Compound & Space group & Functional & Elastic stiffness constant C$_{44}$ [GPa] & Voigt-Reuss-Hill Poisson ratio ν$_{VRH}$ & Polycrystalline P-wave velocity [km s⁻¹] & Polycrystalline shear wave velocity [km s⁻¹] & Debye temperature from elastic wave velocities [K] \\
\hline
Sc$_2$CF$_2$ & P$\bar{3}$m1, no. 164 & PET-MAD-S 1.6 (machine-learned potential) & 36.06 & 0.171 & 5.706 & 3.593 & 503.1 \\